Task: estimate the r2SCAN result for BaYTeSeH (Pmmm).
Answer: energy of mixing from BaYSe2H and BaYTe2H in the P4/mmm structure 25.62 meV/atom